According to DFT (r2SCAN), Bi2PTi4 (I4/mcm, #140) has an EFG V_zz (Ti) of -1.69 ×10²¹ V/m², a η of the EFG at Ti of 0.84, an absolute value of the nuclear quadrupole coupling constant of titanium of 10.1 MHz, a highest-frequency Ti NQR line of 2.00 MHz, an EFG V_zz (Bi) of -18.3 ×10²¹ V/m² and a η of the EFG at Bi of 0.17. At the DFT (r2SCAN) level, B2PTi5 (I4/mcm, #140) shows an EFG V_zz (B) of 0.32 ×10²¹ V/m², a η of the EFG at B of 0.68, an absolute value of the nuclear quadrupole coupling constant of boron of 0.312 MHz, a highest-frequency B NQR line of 0.167 MHz, an EFG V_zz (P) of 2.63 ×10²¹ V/m² and a η of the EFG at P of 0.00.